First-principles data

PBEsol at r²SCAN's lattice gives a pair made of a substitutional P impurity at the Si site and a vacant C site in 4H-SiC in P6_3mc, No. 186 (4H polytype, charge +2, C3v symmetry) an average P–C bond length over 3 bonds to the defect P of 1.817 angstrom.